1. Ga4PSb3 (space group Cm): DFT-r2SCAN average DOS within approximately ±0.4 eV of the Fermi level 0.043 states/eV per atom
2. Nb₂AuC (space group R3̄m, no. 166), neutral interstitial niobium (Nbᵢ), 28 atoms/cell: DFT-HSE06 average DOS within approximately ±0.4 eV of the Fermi level 0.394 states/eV per atom
3. Mo₂C (space group P3̄1m, no. 162): BEEF-vdW average DOS within approximately ±0.4 eV of the Fermi level 0.678 states/eV per atom
4. Ca2Rh3Pt (space group R-3m), Co substituting for Rh, 1 in 12: DFT-HSE06 average DOS within approximately ±0.4 eV of the Fermi level 0.411 states/eV per atom, spin polarization ratio near the Fermi energy -10.85 %, net μ_spin per cell 2.747 Bohr magnetons, largest local spin magnetic moment μ_spin 2.049 Bohr magnetons
5. La2Ir5Ni5 (space group Pmmm): r2SCAN-L average DOS within approximately ±0.4 eV of the Fermi level 0.951 states/eV per atom
6. LaRh4Sn6 (space group I-42m), Pb substituting for Sn (site 1 of 2), 1 in 18: mTASK average DOS within approximately ±0.4 eV of the Fermi level 0.357 states/eV per atom
7. Ba2Pd4AuSn3 (space group C222): DFT-PBEsol average DOS within approximately ±0.4 eV of the Fermi level 0.549 states/eV per atom
8. YRh₂NiB (space group P2/m, no. 10), gallium on the boron site (GaB), 1 out of 6: DFT-HSE06 average DOS within approximately ±0.4 eV of the Fermi level 0.086 states/eV per atom